Relaxed structures from a DFT study of the L10 TiAl(101) / 7.2 O atoms per nm² / L10 TiAl(101) junction

They can include metastable forms and reference structures, such as a clean host or a free molecule. Learned potentials proposed many of the starting structures, and made any amorphous part.

The stack (Al50O5Ti50), relaxed in r2SCAN under constraints:
105
Lattice="7.4861 0 0 -3.0761 9.2798 0 0 0 35" pbc="T T F"
Ti 4.132 0.443 6.5
Al 6.819 1.371 6.5
Ti 2.02 2.299 6.5
Al 4.707 3.227 6.5
Ti -0.093 4.155 6.5
Al 2.594 5.083 6.5
Ti 5.281 6.011 6.5
Al 0.482 6.939 6.5
Ti 3.169 7.867 6.5
Al -1.631 8.795 6.5
Al 5.763 0.169 8.812
Ti 0.964 1.097 8.812
Al 3.65 2.025 8.812
Ti 6.337 2.953 8.812
Al 1.538 3.881 8.812
Ti 4.225 4.809 8.812
Al -0.574 5.737 8.812
Ti 2.112 6.665 8.812
Al 4.799 7.593 8.812
Ti 0 8.521 8.812
Al 2.592 0.827 11.123
Ti 5.299 1.767 11.121
Al 0.49 2.675 11.118
Ti 3.167 3.594 11.097
Al 5.853 4.549 11.116
Al 3.751 6.391 11.129
Ti -1.052 7.335 11.11
Al 1.636 8.252 11.123
Ti 4.305 9.162 11.127
Ti 1.07 5.472 11.155
Ti 4.234 0.586 13.4
Al 6.917 1.461 13.448
Al 4.795 3.371 13.433
Ti -0.027 4.218 13.411
Al 2.704 5.198 13.406
Al 0.591 7.053 13.422
Ti 2.112 2.444 13.462
Ti 5.43 6.135 13.464
Ti 3.257 7.971 13.461
Al -1.509 8.886 13.455
Al 5.888 0.321 15.734
Ti 1.098 1.157 15.698
Al 3.793 2.177 15.656
Ti 6.425 3.075 15.695
Al 1.627 4.051 15.704
Ti 4.262 4.982 15.732
Al -0.47 5.845 15.671
Al 2.229 6.729 15.737
Al 4.878 7.704 15.735
Ti 0.274 8.591 15.727
O 2.751 0.893 16.9
O 0.568 2.743 16.937
O 5.911 4.607 16.992
O -0.686 7.172 17.055
Ti 3.322 7.971 18.07
Ti -1.371 8.857 18.132
Ti 4.417 0.703 18.154
Ti 2.219 2.456 18.168
Al 4.828 3.373 18.235
Al 2.701 5.204 18.159
Al 7.011 1.379 18.258
Ti 0.038 4.199 18.283
Ti 5.407 6.146 18.289
Al 0.729 7.027 18.284
O 2.78 0.935 19.431
Al 5.903 0.193 20.517
Ti 1.048 1.183 20.548
Ti 6.409 2.956 20.468
Al 1.642 3.966 20.529
Ti 4.327 4.84 20.525
Al -0.458 5.778 20.529
Ti 2.26 6.702 20.512
Al 4.924 7.693 20.47
Al 3.821 2.131 20.588
Ti 0.112 8.513 20.556
Ti 5.368 1.768 22.83
Al 0.57 2.729 22.84
Ti 3.249 3.624 22.821
Al 5.964 4.566 22.841
Al 3.858 6.428 22.837
Al 1.737 8.282 22.84
Ti 4.416 9.205 22.834
Al 2.692 0.853 22.875
Ti 1.182 5.521 22.855
Ti -0.954 7.342 22.86
Ti 4.329 0.586 25.152
Al -0.47 1.514 25.152
Ti 2.216 2.442 25.152
Al 4.903 3.37 25.152
Ti 0.104 4.298 25.152
Al 2.791 5.225 25.152
Ti -2.009 6.153 25.152
Al 0.678 7.081 25.152
Ti 3.365 8.009 25.152
Al -1.434 8.937 25.152
Al 5.959 0.311 27.465
Ti 1.16 1.239 27.465
Al 3.847 2.167 27.465
Ti -0.952 3.095 27.465
Al 1.735 4.023 27.465
Ti 4.421 4.951 27.465
Al -0.378 5.879 27.465
Ti 2.309 6.807 27.465
Al -2.49 7.735 27.465
Ti 0.197 8.663 27.465

The stack (Al50O5Ti50), relaxed in r2SCAN under constraints:
105
Lattice="7.4861 0 0 -3.0761 9.2798 0 0 0 35" pbc="T T F"
Ti 4.132 0.443 6.5
Al 6.819 1.371 6.5
Ti 2.02 2.299 6.5
Al 4.707 3.227 6.5
Ti -0.093 4.155 6.5
Al 2.594 5.083 6.5
Ti 5.281 6.011 6.5
Al 0.482 6.939 6.5
Ti 3.169 7.867 6.5
Al -1.631 8.795 6.5
Al 5.763 0.169 8.812
Ti 0.964 1.097 8.812
Al 3.65 2.025 8.812
Ti 6.337 2.953 8.812
Al 1.538 3.881 8.812
Ti 4.225 4.809 8.812
Al -0.574 5.737 8.812
Ti 2.112 6.665 8.812
Al 4.799 7.593 8.812
Ti 0 8.521 8.812
Al 2.596 0.815 11.138
Ti 5.282 1.767 11.125
Al 0.476 2.677 11.088
Ti 3.159 3.61 11.113
Al 5.851 4.532 11.132
Ti 1.05 5.465 11.11
Al 3.737 6.39 11.133
Ti -1.062 7.303 11.119
Al 1.634 8.245 11.134
Ti 4.341 9.175 11.143
Al 6.802 1.358 13.325
Al 4.763 3.339 13.43
Al 2.684 5.182 13.418
Al 0.579 7.057 13.438
Ti 4.231 0.563 13.496
Ti 2.125 2.391 13.455
Ti 0.003 4.31 13.454
Ti 5.374 6.124 13.465
Ti 3.278 7.971 13.491
Al -1.545 8.85 13.458
O 0.28 2.483 14.421
Al 5.84 0.237 15.728
Al 3.75 2.145 15.689
Al -0.483 5.868 15.691
Ti 0.052 8.599 15.739
Ti 0.961 1.146 15.82
Ti 6.353 2.954 15.825
Al 1.753 4.113 15.807
Ti 4.307 4.87 15.775
Ti 2.149 6.718 15.768
Al 4.88 7.679 15.828
O 2.705 0.982 16.949
O 0.738 2.98 16.86
O -1.486 4.66 16.948
O 1.716 8.358 16.985
Al 2.753 5.242 18.228
Ti 4.234 0.569 18.311
Al 6.85 1.428 18.336
Ti 2.129 2.438 18.312
Ti 0.022 4.304 18.315
Ti -2.043 6.172 18.268
Al 0.597 7.028 18.325
Ti 3.316 7.986 18.276
Al -1.567 8.871 18.323
Al 4.772 3.316 18.354
Ti 1.098 1.255 20.542
Ti 0.117 8.667 20.532
Al 5.889 0.313 20.57
Al 3.786 2.169 20.584
Ti -0.995 3.105 20.562
Al 1.696 4.052 20.55
Ti 4.384 4.969 20.562
Al -0.437 5.887 20.575
Ti 2.25 6.825 20.566
Al -2.56 7.74 20.584
Ti 0.062 0.071 22.875
Al 2.751 0.995 22.876
Ti 5.447 1.935 22.89
Al 0.645 2.851 22.878
Ti 3.332 3.787 22.879
Al -1.472 4.708 22.881
Ti 1.216 5.634 22.878
Al 3.897 6.564 22.881
Ti -0.903 7.488 22.877
Al 1.779 8.42 22.878
Ti 4.386 0.726 25.191
Al -0.414 1.654 25.191
Ti 2.273 2.582 25.191
Al 4.96 3.51 25.191
Ti 0.161 4.438 25.191
Al 2.848 5.366 25.191
Ti -1.952 6.294 25.191
Al 0.735 7.222 25.191
Ti 3.422 8.15 25.191
Al -1.377 9.078 25.191
Al 6.016 0.452 27.503
Ti 1.217 1.38 27.503
Al 3.904 2.308 27.503
Ti -0.895 3.236 27.503
Al 1.792 4.164 27.503
Ti 4.478 5.092 27.503
Al -0.321 6.02 27.503
Ti 2.366 6.948 27.503
Al -2.433 7.876 27.503
Ti 0.253 8.804 27.503

The stack (Al50O5Ti50), relaxed in r2SCAN under constraints:
105
Lattice="7.4861 0 0 -3.0761 9.2798 0 0 0 35" pbc="T T F"
Ti 4.132 0.443 6.5
Al 6.819 1.371 6.5
Ti 2.02 2.299 6.5
Al 4.707 3.227 6.5
Ti -0.093 4.155 6.5
Al 2.594 5.083 6.5
Ti 5.281 6.011 6.5
Al 0.482 6.939 6.5
Ti 3.169 7.867 6.5
Al -1.631 8.795 6.5
Al 5.763 0.169 8.812
Ti 0.964 1.097 8.812
Al 3.65 2.025 8.812
Ti 6.337 2.953 8.812
Al 1.538 3.881 8.812
Ti 4.225 4.809 8.812
Al -0.574 5.737 8.812
Ti 2.112 6.665 8.812
Al 4.799 7.593 8.812
Ti 0 8.521 8.812
Al 2.588 0.822 11.124
Ti 5.292 1.764 11.115
Al 0.481 2.677 11.118
Ti 3.162 3.586 11.096
Al 5.85 4.545 11.124
Al 3.756 6.384 11.138
Ti -1.055 7.327 11.113
Al 1.636 8.251 11.126
Ti 4.309 9.165 11.121
Ti 1.073 5.471 11.152
Ti 4.214 0.577 13.424
Al 6.911 1.487 13.417
Al 4.782 3.372 13.442
Ti -0.025 4.242 13.425
Al 2.712 5.193 13.406
Al 0.603 7.054 13.41
Al -1.536 8.892 13.443
Ti 2.094 2.439 13.457
Ti 5.448 6.127 13.482
Ti 3.288 7.963 13.475
Al 5.914 0.353 15.639
Ti 1.039 1.159 15.729
Al 3.749 2.179 15.66
Ti 6.404 3.096 15.712
Al 1.604 4.041 15.706
Al -0.403 5.918 15.717
Al 2.233 6.809 15.739
Ti 0.179 8.611 15.694
Ti 4.204 4.985 15.777
Al -2.534 7.686 15.811
O 1.939 8.471 16.848
O 2.718 0.917 16.903
O 0.562 2.788 16.935
O 5.757 4.504 17.069
Ti 4.322 0.572 18.215
Ti 2.176 2.47 18.188
Al 2.624 5.22 18.187
Ti -1.484 8.904 18.159
Al 6.928 1.423 18.317
Al 4.781 3.321 18.285
Ti -0.041 4.237 18.275
Ti 5.358 6.126 18.308
Al 0.471 6.944 18.342
Ti 3.358 7.991 18.252
O 2.725 0.934 19.464
Ti 6.352 2.98 20.524
Ti 4.232 4.841 20.535
Ti 2.167 6.717 20.519
Al 5.838 0.207 20.574
Ti 0.973 1.16 20.575
Al 3.753 2.131 20.63
Al 1.57 3.962 20.554
Al -0.541 5.766 20.591
Al 4.876 7.67 20.555
Ti 0.056 8.505 20.597
Al 2.627 0.858 22.914
Ti 5.298 1.767 22.874
Al 0.508 2.725 22.875
Ti 3.183 3.629 22.859
Al 5.889 4.57 22.883
Ti 1.105 5.512 22.884
Al 3.787 6.433 22.872
Ti -1.018 7.353 22.908
Al 1.675 8.278 22.883
Ti 4.354 9.212 22.898
Ti 4.261 0.585 25.195
Al 6.948 1.513 25.195
Ti 2.148 2.441 25.195
Al 4.835 3.369 25.195
Ti 0.036 4.297 25.195
Al 2.723 5.225 25.195
Ti 5.41 6.153 25.195
Al 0.61 7.081 25.195
Ti 3.297 8.009 25.195
Al -1.502 8.937 25.195
Al 5.891 0.311 27.507
Ti 1.092 1.239 27.507
Al 3.779 2.167 27.507
Ti -1.02 3.095 27.507
Al 1.666 4.023 27.507
Ti 4.353 4.951 27.507
Al -0.446 5.879 27.507
Ti 2.241 6.807 27.507
Al -2.558 7.735 27.507
Ti 0.128 8.663 27.507

The stack (Al50O5Ti50), relaxed in r2SCAN under constraints:
105
Lattice="7.4861 0 0 -3.0761 9.2798 0 0 0 35" pbc="T T F"
Ti 4.132 0.443 6.5
Al 6.819 1.371 6.5
Ti 2.02 2.299 6.5
Al 4.707 3.227 6.5
Ti -0.093 4.155 6.5
Al 2.594 5.083 6.5
Ti 5.281 6.011 6.5
Al 0.482 6.939 6.5
Ti 3.169 7.867 6.5
Al -1.631 8.795 6.5
Al 5.763 0.169 8.812
Ti 0.964 1.097 8.812
Al 3.65 2.025 8.812
Ti 6.337 2.953 8.812
Al 1.538 3.881 8.812
Ti 4.225 4.809 8.812
Al -0.574 5.737 8.812
Ti 2.112 6.665 8.812
Al 4.799 7.593 8.812
Ti 0 8.521 8.812
Al 2.595 0.824 11.122
Ti 5.296 1.774 11.12
Al 0.481 2.674 11.11
Ti 3.169 3.61 11.107
Al 5.852 4.546 11.113
Al 3.749 6.396 11.134
Ti -1.062 7.319 11.099
Al 1.628 8.256 11.137
Ti 4.312 9.167 11.103
Ti 1.062 5.474 11.157
Al 6.882 1.466 13.449
Ti 2.114 2.47 13.427
Al 4.78 3.38 13.43
Ti -0.023 4.22 13.394
Al 2.713 5.204 13.431
Al 0.574 7.045 13.428
Al -1.539 8.898 13.414
Ti 4.22 0.611 13.467
Ti 5.442 6.102 13.462
Ti 3.27 7.995 13.499
Ti 1.039 1.199 15.609
Ti 5.876 0.257 15.728
Al 3.753 2.17 15.707
Ti 6.352 3.061 15.697
Al 1.582 4.038 15.682
Al 2.187 6.765 15.713
Al 4.952 7.636 15.708
Ti 0.09 8.609 15.697
Al -0.511 5.813 15.82
Ti 4.217 4.965 15.855
O 2.558 0.875 16.945
O 1.715 8.325 16.927
O 7.383 0.046 17.018
O 0.37 2.657 17.017
Al 4.72 3.293 18.102
Al 2.457 5.202 18.134
Ti 4.182 0.519 18.201
Ti 2.067 2.523 18.167
Ti -0.237 4.277 18.231
Al 5.309 6.169 18.169
Ti 3.229 7.842 18.208
Ti -1.611 8.958 18.198
Al 6.785 1.474 18.266
Al 0.357 7.012 18.276
O 2.629 0.969 19.45
Ti 4.125 4.857 20.388
Al 5.752 0.16 20.493
Ti 6.226 2.963 20.489
Al 1.432 3.956 20.498
Al -0.666 5.768 20.549
Ti 1.99 6.685 20.473
Al 4.772 7.655 20.486
Ti 0.861 1.133 20.551
Al 3.658 2.16 20.553
Ti -0.042 8.547 20.603
Ti 5.179 1.741 22.804
Al 0.392 2.717 22.822
Ti 3.082 3.632 22.779
Al 5.763 4.56 22.809
Ti 0.985 5.493 22.846
Al 3.672 6.413 22.793
Ti -1.146 7.336 22.823
Al 1.563 8.259 22.836
Al 2.509 0.856 22.87
Ti 4.239 9.209 22.858
Ti 4.147 0.578 25.133
Al 6.834 1.506 25.133
Ti 2.034 2.434 25.133
Al 4.721 3.362 25.133
Ti -0.078 4.29 25.133
Al 2.609 5.218 25.133
Ti 5.296 6.146 25.133
Al 0.496 7.074 25.133
Ti 3.183 8.002 25.133
Al -1.616 8.93 25.133
Al 5.777 0.304 27.445
Ti 0.978 1.232 27.445
Al 3.665 2.16 27.445
Ti 6.352 3.088 27.445
Al 1.553 4.016 27.445
Ti 4.239 4.944 27.445
Al -0.56 5.872 27.445
Ti 2.127 6.8 27.445
Al 4.814 7.728 27.445
Ti 0.015 8.656 27.445

The stack (Al50O5Ti50, net moment 13 μB), relaxed in r2SCAN under constraints:
105
Lattice="7.4861 0 0 -3.0761 9.2798 0 0 0 35" pbc="T T F"
Ti 4.132 0.443 6.5
Al 6.819 1.371 6.5
Ti 2.02 2.299 6.5
Al 4.707 3.227 6.5
Ti -0.093 4.155 6.5
Al 2.594 5.083 6.5
Ti 5.281 6.011 6.5
Al 0.482 6.939 6.5
Ti 3.169 7.867 6.5
Al -1.631 8.795 6.5
Al 5.763 0.169 8.812
Ti 0.964 1.097 8.812
Al 3.65 2.025 8.812
Ti 6.337 2.953 8.812
Al 1.538 3.881 8.812
Ti 4.225 4.809 8.812
Al -0.574 5.737 8.812
Ti 2.112 6.665 8.812
Al 4.799 7.593 8.812
Ti 0 8.521 8.812
Al 2.587 0.81 11.131
Ti 5.272 1.723 11.101
Al 0.474 2.678 11.129
Ti 3.181 3.594 11.137
Al 5.846 4.52 11.132
Ti 1.05 5.479 11.13
Al 3.732 6.372 11.088
Ti -1.08 7.307 11.139
Al 1.618 8.233 11.128
Ti 4.317 9.169 11.132
Al 2.587 5.053 13.317
Al 6.912 1.488 13.434
Al 4.804 3.296 13.416
Ti 3.269 7.966 13.432
Ti 4.237 0.554 13.457
Ti 2.099 2.377 13.466
Ti 0.004 4.295 13.478
Ti 5.385 6.112 13.475
Al 0.543 7.04 13.453
Al -1.557 8.877 13.479
O 3.577 6.113 14.443
Al 5.936 0.269 15.66
Al 3.748 2.197 15.686
Ti 6.364 3.004 15.748
Al 1.591 3.992 15.695
Ti 0.142 8.655 15.742
Ti 1.052 1.209 15.766
Al -0.515 5.871 15.804
Ti 2.179 6.718 15.779
Al -2.479 7.759 15.935
Ti 4.303 4.903 16
O 2.743 0.99 16.942
O 0.593 2.906 16.924
O 1.875 8.421 16.878
Ti 4.301 0.49 18.234
Ti 2.12 2.518 18.234
Al 4.844 3.272 18.169
Ti -0.16 4.312 18.232
Al 2.579 5.245 18.173
Al 5.402 6.21 18.237
Ti 3.349 7.88 18.224
Ti -1.469 8.986 18.197
Al 6.902 1.382 18.315
Al 0.456 7.016 18.288
O 2.731 0.968 19.476
Ti 4.244 4.88 20.42
Al 5.859 0.195 20.542
Ti 6.366 2.988 20.517
Al 1.547 4.002 20.509
Ti 2.124 6.74 20.527
Al 4.879 7.683 20.518
Ti 0.983 1.164 20.595
Al 3.768 2.186 20.577
Al -0.548 5.794 20.569
Ti 0.074 8.569 20.63
Ti 5.297 1.785 22.832
Ti 3.201 3.667 22.806
Al 5.883 4.591 22.838
Al 3.793 6.442 22.824
Ti -1.017 7.376 22.849
Al 2.631 0.897 22.904
Al 0.513 2.755 22.857
Ti 1.105 5.53 22.866
Al 1.684 8.297 22.874
Ti 4.359 9.238 22.883
Ti 4.259 0.601 25.166
Al 6.946 1.529 25.166
Ti 2.147 2.457 25.166
Al 4.833 3.385 25.166
Ti 0.034 4.313 25.166
Al 2.721 5.241 25.166
Ti 5.408 6.169 25.166
Al 0.609 7.097 25.166
Ti 3.295 8.025 25.166
Al -1.504 8.953 25.166
Al 5.89 0.327 27.479
Ti 1.09 1.255 27.479
Al 3.777 2.183 27.479
Ti -1.022 3.111 27.479
Al 1.665 4.039 27.479
Ti 4.352 4.967 27.479
Al -0.448 5.895 27.479
Ti 2.239 6.823 27.479
Al -2.56 7.751 27.479
Ti 0.127 8.679 27.479

The stack (Al50O5Ti50, net moment 13.8 μB), relaxed in r2SCAN under constraints:
105
Lattice="7.4861 0 0 -3.0761 9.2798 0 0 0 35" pbc="T T F"
Ti 4.132 0.443 6.5
Al 6.819 1.371 6.5
Ti 2.02 2.299 6.5
Al 4.707 3.227 6.5
Ti -0.093 4.155 6.5
Al 2.594 5.083 6.5
Ti 5.281 6.011 6.5
Al 0.482 6.939 6.5
Ti 3.169 7.867 6.5
Al -1.631 8.795 6.5
Al 5.763 0.169 8.812
Ti 0.964 1.097 8.812
Al 3.65 2.025 8.812
Ti 6.337 2.953 8.812
Al 1.538 3.881 8.812
Ti 4.225 4.809 8.812
Al -0.574 5.737 8.812
Ti 2.112 6.665 8.812
Al 4.799 7.593 8.812
Ti 0 8.521 8.812
Al 2.584 0.813 11.124
Ti 5.273 1.738 11.113
Al 0.471 2.674 11.123
Ti 3.159 3.598 11.111
Al 5.85 4.536 11.128
Ti 1.05 5.459 11.121
Al 3.745 6.387 11.127
Ti -1.062 7.31 11.14
Al 1.63 8.235 11.125
Ti 4.317 9.165 11.13
Ti 4.23 0.55 13.442
Al 6.923 1.5 13.421
Ti 2.113 2.42 13.439
Al 4.804 3.346 13.432
Al 2.7 5.204 13.416
Al 0.598 7.056 13.44
Ti 0.002 4.291 13.46
Ti 5.387 6.126 13.465
Ti 3.286 7.976 13.458
Al -1.53 8.889 13.466
Al 5.937 0.329 15.642
Ti 1.066 1.215 15.741
Al 3.781 2.152 15.659
Ti 6.406 3.06 15.727
Al 1.637 4.047 15.659
Ti 4.257 4.862 15.75
Al -0.456 5.911 15.683
Ti 2.21 6.734 15.766
Al 4.929 7.704 15.795
Ti 0.14 8.604 15.766
O 2.748 0.972 16.93
O 0.654 2.94 16.886
O 1.983 8.479 16.892
O 5.847 4.593 17.043
Ti 2.152 2.495 18.219
Al 2.642 5.248 18.2
Ti -1.534 8.979 18.156
Ti 4.309 0.538 18.264
Al 6.921 1.423 18.336
Al 4.799 3.338 18.274
Ti -0.024 4.32 18.289
Ti 5.227 6.171 18.275
Al 0.39 7.008 18.345
Al 3.299 8.012 18.274
O 2.692 0.955 19.472
Ti 6.364 3.013 20.52
Ti 4.231 4.855 20.534
Ti 2.151 6.783 20.498
Al 5.826 0.256 20.597
Ti 0.99 1.238 20.622
Al 3.754 2.169 20.635
Al 1.564 4.027 20.554
Al -0.576 5.82 20.574
Al 4.863 7.709 20.551
Ti 0.013 8.572 20.641
Al 2.623 0.912 22.934
Ti 5.293 1.829 22.886
Al 0.496 2.784 22.891
Ti 3.173 3.676 22.866
Al 5.882 4.617 22.878
Ti 1.107 5.572 22.877
Al 3.782 6.475 22.864
Ti -1.015 7.402 22.916
Al 1.672 8.334 22.889
Ti 4.344 9.255 22.869
Ti 4.246 0.627 25.201
Al 6.933 1.555 25.201
Ti 2.133 2.483 25.201
Al 4.82 3.411 25.201
Ti 0.021 4.339 25.201
Al 2.708 5.267 25.201
Ti 5.395 6.195 25.201
Al 0.595 7.123 25.201
Ti 3.282 8.051 25.201
Al -1.517 8.979 25.201
Al 5.876 0.353 27.513
Ti 1.077 1.281 27.513
Al 3.764 2.209 27.513
Ti -1.035 3.137 27.513
Al 1.652 4.065 27.513
Ti 4.338 4.993 27.513
Al -0.461 5.921 27.513
Ti 2.226 6.849 27.513
Al -2.573 7.777 27.513
Ti 0.113 8.705 27.513

The stack (Al50O5Ti50, net moment 11 μB), relaxed in r2SCAN under constraints:
105
Lattice="7.4861 0 0 -3.0761 9.2798 0 0 0 35" pbc="T T F"
Ti 4.132 0.443 6.5
Al 6.819 1.371 6.5
Ti 2.02 2.299 6.5
Al 4.707 3.227 6.5
Ti -0.093 4.155 6.5
Al 2.594 5.083 6.5
Ti 5.281 6.011 6.5
Al 0.482 6.939 6.5
Ti 3.169 7.867 6.5
Al -1.631 8.795 6.5
Al 5.763 0.169 8.812
Ti 0.964 1.097 8.812
Al 3.65 2.025 8.812
Ti 6.337 2.953 8.812
Al 1.538 3.881 8.812
Ti 4.225 4.809 8.812
Al -0.574 5.737 8.812
Ti 2.112 6.665 8.812
Al 4.799 7.593 8.812
Ti 0 8.521 8.812
Al 2.588 0.811 11.122
Ti 5.278 1.742 11.119
Al 0.477 2.675 11.126
Ti 3.165 3.599 11.12
Al 5.854 4.535 11.131
Ti 1.049 5.459 11.116
Al 3.743 6.386 11.125
Ti -1.069 7.306 11.13
Al 1.626 8.236 11.12
Ti 4.317 9.168 11.127
Ti 4.242 0.561 13.442
Al 6.927 1.503 13.438
Ti 2.127 2.404 13.447
Al 4.81 3.354 13.448
Al 2.704 5.197 13.419
Al 0.592 7.052 13.422
Ti 3.279 7.988 13.436
Ti 0.016 4.279 13.456
Ti 5.38 6.125 13.468
Al -1.537 8.896 13.456
Al 5.931 0.303 15.665
Al 3.78 2.167 15.681
Al 1.65 4.029 15.663
Al -0.452 5.902 15.678
Ti 2.18 6.724 15.742
Ti 0.137 8.61 15.723
Ti 1.049 1.206 15.754
Ti 6.386 3.06 15.765
Ti 4.26 4.893 15.793
Al 4.923 7.706 15.767
O 2.738 0.948 16.918
O 0.666 2.944 16.896
O -1.476 4.82 16.927
O 1.917 8.441 16.883
Ti -1.478 8.873 18.143
Ti 4.296 0.488 18.249
Ti 2.173 2.478 18.233
Al 2.677 5.216 18.214
Ti 3.373 7.866 18.241
Ti -0.036 4.269 18.321
Al 5.42 6.141 18.279
Al 6.916 1.353 18.381
Al 4.799 3.205 18.373
Al 0.52 6.998 18.393
O 2.658 0.86 19.418
Ti 4.343 4.896 20.511
Al 5.87 0.223 20.584
Ti 1.069 1.201 20.631
Ti -1.011 3.051 20.582
Al 1.657 3.981 20.572
Al -0.482 5.83 20.619
Ti 2.205 6.775 20.59
Al 4.918 7.679 20.561
Al 3.8 2.146 20.697
Ti 0.107 8.62 20.672
Ti 4.204 0.487 22.948
Al 6.886 1.427 22.904
Ti 2.096 2.346 22.923
Al 4.802 3.306 22.909
Ti 0.006 4.203 22.929
Al 2.691 5.131 22.877
Ti 5.373 6.074 22.877
Al 0.568 6.977 22.917
Ti 3.241 7.924 22.916
Al -1.569 8.847 22.898
Al 2.582 0.77 25.222
Ti 5.268 1.698 25.222
Al 0.469 2.626 25.222
Ti 3.156 3.554 25.222
Al 5.843 4.482 25.222
Ti 1.043 5.41 25.222
Al 3.73 6.338 25.222
Ti -1.069 7.266 25.222
Al 1.618 8.194 25.222
Ti 4.305 9.122 25.222
Al 5.75 0.116 27.534
Ti 0.951 1.044 27.534
Al 3.638 1.972 27.534
Ti 6.325 2.9 27.534
Al 1.525 3.828 27.534
Ti 4.212 4.756 27.534
Al -0.587 5.684 27.534
Ti 2.1 6.612 27.534
Al 4.787 7.54 27.534
Ti -0.013 8.468 27.534

One of the parted halves (Al25O3Ti25), relaxed in r2SCAN with the first 20 atoms held:
53
Lattice="7.4861 0 0 -3.0761 9.2798 0 0 0 35" pbc="T T F"
Ti 4.132 0.443 6.5
Al 6.819 1.371 6.5
Ti 2.02 2.299 6.5
Al 4.707 3.227 6.5
Ti -0.093 4.155 6.5
Al 2.594 5.083 6.5
Ti 5.281 6.011 6.5
Al 0.482 6.939 6.5
Ti 3.169 7.867 6.5
Al -1.631 8.795 6.5
Al 5.763 0.169 8.812
Ti 0.964 1.097 8.812
Al 3.65 2.025 8.812
Ti 6.337 2.953 8.812
Al 1.538 3.881 8.812
Ti 4.225 4.809 8.812
Al -0.574 5.737 8.812
Ti 2.112 6.665 8.812
Al 4.799 7.593 8.812
Ti 0 8.521 8.812
Al 2.598 0.824 11.132
Ti 5.278 1.747 11.118
Al 0.477 2.678 11.119
Ti 3.179 3.619 11.118
Al 5.86 4.527 11.118
Ti 1.051 5.466 11.115
Al 3.74 6.397 11.108
Ti -1.051 7.322 11.132
Al 1.627 8.246 11.137
Ti 4.324 9.18 11.11
Al 6.909 1.484 13.426
Ti 2.111 2.425 13.411
Al 4.796 3.319 13.445
Ti 0.01 4.275 13.425
Al 2.683 5.194 13.433
Ti 5.36 6.097 13.389
Ti 3.293 7.987 13.412
Ti 4.239 0.555 13.476
Al 0.566 7.056 13.478
Al -1.517 8.899 13.472
Ti 1.059 1.208 15.743
Al 1.662 4.039 15.719
Ti 4.356 4.892 15.749
Ti 2.214 6.79 15.734
Al -2.547 7.698 15.667
Al 5.917 0.272 15.84
Al 3.695 2.152 15.779
Ti 6.371 3.057 15.766
Al -0.483 5.845 15.791
Ti 0.146 8.657 15.954
O 2.627 0.979 16.799
O -1.53 4.644 16.774
O 1.811 8.321 16.815

One of the parted halves (Al25O2Ti25), relaxed in r2SCAN with the first 20 atoms held:
52
Lattice="7.4861 0 0 -3.0761 9.2798 0 0 0 35" pbc="T T F"
Ti 4.259 0.601 25.166
Al 6.946 1.529 25.166
Ti 2.147 2.457 25.166
Al 4.833 3.385 25.166
Ti 0.034 4.313 25.166
Al 2.721 5.241 25.166
Ti 5.408 6.169 25.166
Al 0.609 7.097 25.166
Ti 3.295 8.025 25.166
Al -1.504 8.953 25.166
Al 5.89 0.327 27.479
Ti 1.09 1.255 27.479
Al 3.777 2.183 27.479
Ti -1.022 3.111 27.479
Al 1.665 4.039 27.479
Ti 4.352 4.967 27.479
Al -0.448 5.895 27.479
Ti 2.239 6.823 27.479
Al -2.56 7.751 27.479
Ti 0.127 8.679 27.479
O 2.503 0.843 17.186
O 1.661 8.139 17.183
Ti 4.157 0.444 18.041
Al 5.34 6.097 18.126
Ti -1.683 8.888 18.082
Al 0.541 6.983 18.211
Al 6.826 1.482 18.283
Ti 2.059 2.38 18.273
Al 4.78 3.27 18.255
Al 2.573 5.043 18.253
Ti 3.178 7.794 18.291
Ti -0.09 4.252 18.388
Al 5.789 0.219 20.484
Ti 0.981 1.1 20.519
Al 3.704 2.091 20.505
Ti 4.278 4.871 20.526
Al 4.842 7.65 20.5
Ti 0.028 8.618 20.475
Ti 6.385 3.022 20.637
Al 1.586 3.913 20.577
Al -0.559 5.811 20.572
Ti 2.09 6.656 20.566
Al 2.627 0.878 22.838
Ti 5.305 1.788 22.849
Al 3.778 6.447 22.846
Ti -1.037 7.372 22.824
Al 1.653 8.291 22.842
Al 0.528 2.717 22.876
Ti 3.227 3.672 22.871
Al 5.881 4.598 22.871
Ti 1.085 5.495 22.888
Ti 4.34 9.234 22.868

One of the parted halves (Al25O2Ti25), relaxed in r2SCAN with the first 20 atoms held:
52
Lattice="7.4861 0 0 -3.0761 9.2798 0 0 0 35" pbc="T T F"
Ti 4.132 0.443 6.5
Al 6.819 1.371 6.5
Ti 2.02 2.299 6.5
Al 4.707 3.227 6.5
Ti -0.093 4.155 6.5
Al 2.594 5.083 6.5
Ti 5.281 6.011 6.5
Al 0.482 6.939 6.5
Ti 3.169 7.867 6.5
Al -1.631 8.795 6.5
Al 5.763 0.169 8.812
Ti 0.964 1.097 8.812
Al 3.65 2.025 8.812
Ti 6.337 2.953 8.812
Al 1.538 3.881 8.812
Ti 4.225 4.809 8.812
Al -0.574 5.737 8.812
Ti 2.112 6.665 8.812
Al 4.799 7.593 8.812
Ti 0 8.521 8.812
Al 2.594 0.832 11.129
Ti 5.293 1.754 11.12
Al 0.49 2.678 11.134
Ti 3.177 3.615 11.117
Al 5.863 4.536 11.11
Ti 1.057 5.473 11.125
Al 3.739 6.394 11.111
Ti -1.051 7.328 11.119
Al 1.634 8.252 11.125
Ti 4.319 9.176 11.123
Ti 4.236 0.559 13.431
Al 4.818 3.332 13.434
Ti 0.012 4.282 13.434
Al 2.682 5.201 13.428
Ti 5.366 6.117 13.374
Ti 3.278 7.975 13.425
Al 6.923 1.477 13.459
Ti 2.146 2.437 13.45
Al 0.569 7.054 13.466
Al -1.53 8.914 13.462
Al 3.804 2.182 15.734
Ti 4.303 4.922 15.652
Al -0.516 5.869 15.693
Al 5.871 0.258 15.799
Ti 1.032 1.252 15.778
Ti -1.008 3.04 15.766
Ti 2.183 6.77 15.756
Al -2.533 7.72 15.76
Ti 0.155 8.653 15.78
Al 1.66 4.03 15.888
O 0.587 2.809 16.811
O 1.739 8.333 16.789
